DFT results

| crystal | theory | iridium-fluorine distance in the activated complex (bond being broken) [Å] | forming F-Zn bond distance at the TS [Å] | magnitude of the imaginary vibrational wavenumber at the saddle point, slab kept rigid [cm-1] | net Bader charge of the adsorbate at the transition state [e] | ZPE correction to the forward barrier [eV] |
|---|---|---|---|---|---|---|
| IrF₆* + Zn* → IrF₅* + ZnF* on Ir(111) | rev-vdW-DF2 | 2.21 | 2.90 | 39 | -0.91 | -0.01 |